molybdenite (MoS2) (space group No. 194), phosphorus dopant on a sulfur site adjacent to hydrogen at an interstitial site, 2H polytype, at the measured lattice, charge 0, atom: S with 3 Mo at 2.40 Å, 4.4 Å from the defect | HSE06 ΔSCF on r2SCAN geometries (remark: such values missed their lab check, which had only other elements) | S 2p core-electron binding energy shift (ΔCEBE) relative to the pristine lattice: -0.08 eV